Simulation summary

Q: What does r²SCAN+rVV10 give for perovskite (SrTiO3)_8 containing 4 Sr-site Ba and 4 Ti-site Hf (one special quasirandom structure, stress-free, monoclinic Cc) (remark: not checked against measurements)?
A: The mean Hf–X distance (X = bonded atom) is 2.064 Å, the length of the shortest bond to any hafnium atom is 2.014 Å, the CN_eff(Hf) is 6, the maximum displacement of hafnium atoms from their ideal sites is 0.04 Å and the maximum displacement of oxygen atoms from their ideal sites is 0.34 Å.